Calculated properties

Within r2SCAN+U, dichromium pentoxide (Pmmn) is found to have a total magnetic moment per atom of 0.00 μ_B/atom.